Q: What does r2SCAN+rVV10 give for C14H18O2 [P-1]?
A: The gap slope with pressure is -110 meV/GPa, the calculated gap slope with log volume is 1.33 eV, the calculated least direct gap slope with log volume is 1.36 eV and the hydrostatic bulk modulus is 12.1 GPa.

Q: What does r2SCAN+rVV10 give for C5H12O4 [I-4]?
A: The gap slope with pressure is 33.7 meV/GPa, the calculated gap slope with log volume is -0.70 eV, the calculated least direct gap slope with log volume is -1.39 eV and the hydrostatic bulk modulus is 20.7 GPa.

Q: What does r2SCAN give for dysprosium orthogallate (DyGaO3) [Pnma] (remark: 4f levels left out)?
A: The gap slope with pressure is 58.8 meV/GPa, the calculated gap slope with log volume is -12.0 eV, the calculated least direct gap slope with log volume is -12.0 eV and the hydrostatic bulk modulus is 205 GPa.

Task: estimate the r2SCAN result for RbBa(NH2)3 [C2/c].
Answer: gap slope with pressure 131 meV/GPa, calculated gap slope with log volume -2.11 eV, calculated least direct gap slope with log volume -2.30 eV and hydrostatic bulk modulus 16.2 GPa

Q: What does r2SCAN+rVV10 give for C16H14Cu2I2S2 [P-1]?
A: The gap slope with pressure is 24.5 meV/GPa, the calculated gap slope with log volume is -0.32 eV, the calculated least direct gap slope with log volume is -0.36 eV and the hydrostatic bulk modulus is 13.2 GPa.

Task: estimate the r2SCAN result for Ba2SnOF6 [Cc].
Answer: gap slope with pressure 68.6 meV/GPa, calculated gap slope with log volume -4.05 eV, calculated least direct gap slope with log volume -4.70 eV and hydrostatic bulk modulus 59.0 GPa

Q: What does r2SCAN give for cesium tetrafluoroberyllate (Cs2BeF4) [Pnma]?
A: The gap slope with pressure is 218 meV/GPa, the calculated gap slope with log volume is -6.20 eV, the calculated least direct gap slope with log volume is -6.83 eV and the hydrostatic bulk modulus is 28.4 GPa.

Task: estimate the r2SCAN result for Fr2AsOF5 [I4mm].
Answer: gap slope with pressure 5.6 meV/GPa, calculated gap slope with log volume -0.10 eV, calculated least direct gap slope with log volume -0.43 eV and hydrostatic bulk modulus 17.7 GPa

Task: estimate the r2SCAN result for the scandium niobium cobalt antimonide ScNbCo2Sb2 [Pmn21].
Answer: gap slope with pressure 2.2 meV/GPa, calculated gap slope with log volume -0.32 eV, calculated least direct gap slope with log volume -0.62 eV and hydrostatic bulk modulus 142 GPa

Q: What does r2SCAN+rVV10 give for C6H6AgClN4O4 [P-1]?
A: The gap slope with pressure is -189 meV/GPa, the calculated gap slope with log volume is 2.76 eV and the hydrostatic bulk modulus is 14.6 GPa.

Task: estimate the r2SCAN+U result for the magnesium chromium fluoride Mg2CrF6 [P42/mnm].
Answer: gap slope with pressure 3.6 meV/GPa, calculated gap slope with log volume -0.38 eV, calculated least direct gap slope with log volume -0.38 eV, log moment slope with log volume 0.01 and hydrostatic bulk modulus 106 GPa

Task: estimate the r2SCAN result for Li2TeO4 [P4122].
Answer: gap slope with pressure 42.1 meV/GPa, calculated gap slope with log volume -3.16 eV, calculated least direct gap slope with log volume -3.08 eV and hydrostatic bulk modulus 75.0 GPa

Task: estimate the r2SCAN result for Ba2GaTaO6 [R-3m].
Answer: gap slope with pressure 27.9 meV/GPa, calculated gap slope with log volume -3.90 eV, calculated least direct gap slope with log volume -3.90 eV and hydrostatic bulk modulus 140 GPa

Q: What does r2SCAN+rVV10 give for hexagonal antiperovskite Ba3SbN [P63/mmc]?
A: The gap slope with pressure is -63.7 meV/GPa, the calculated gap slope with log volume is 1.99 eV, the calculated least direct gap slope with log volume is 1.99 eV and the hydrostatic bulk modulus is 31.2 GPa.

Task: estimate the r2SCAN+rVV10 result for the cesium gadolinium silver telluride CsGd2Ag3Te5 [Cmcm].
Answer: gap slope with pressure -58.4 meV/GPa, calculated gap slope with log volume 2.20 eV, calculated least direct gap slope with log volume 2.20 eV, log moment slope with log volume 0.00 and hydrostatic bulk modulus 37.7 GPa

Task: estimate the r2SCAN result for the yttrium indium sulfide Y3InS6 [Cmc21].
Answer: gap slope with pressure -24.1 meV/GPa, calculated gap slope with log volume 1.61 eV, calculated least direct gap slope with log volume 2.17 eV and hydrostatic bulk modulus 66.8 GPa